Calculated properties

MACE-MPA-0 (machine-learned potential) predicts that Lu₂MgSnO₆ (P4/mmm) has a ΔEf of -2.48 eV atom⁻¹.